Simulation summary

Calculations on the neutral point defect Vac_C (site 1 of 3) in Nb₆C₅N (#162) (36-atom supercell, elemental reference states) with PBEsol yield a formation energy of 0.43 eV.
Calculations on a neutral Ta vacancy (next to 6 P) in TaNb2AsP2 (Imm2) (48-atom cell, from the pure elements) with SevenNet-0+D3(BJ) (machine-learned potential) yield a formation energy of 2.55 eV.
With r²SCAN, we obtain for the neutral point defect Vac_Ag in Ag₃Te (#221) (32-atom supercell, Ag-rich conditions) (remark: doubtful) a formation energy of -0.10 eV.
With r2SCAN+D3(BJ), we obtain for the neutral point defect Vac_Sc (next to 11 H) in Sc₄H₁₁F (#8) (32-atom supercell, elemental reference states) a formation energy of 5.44 eV.
With r2SCAN+rVV10, we obtain for a neutral F vacancy in ZrVO4F (C2/m) (28-atom cell, from the pure elements) a formation energy of 4.41 eV.
Calculations on the neutral point defect Vac_Ni (6-fold site) in AuNi₅Te₈ (#119) (28-atom supercell, elemental reference states) with HSE06 (remark: doubtful: it includes the strain energy of another functional's geometry) yield a formation energy of 1.68 eV.
With PBEsol, we obtain for the neutral point defect Vac_Al (site 1 of 3) in CoPtNi₃Al₃ (#6) (24-atom supercell, elemental reference states) a formation energy of 2.78 eV.
Calculations on the neutral point defect Cuᵢ in Sn₂Ge₃Te₅ (#8) (40-atom supercell, elemental reference states) with HSE06 (remark: doubtful: it includes the strain energy of another functional's geometry) yield a formation energy of 1.19 eV.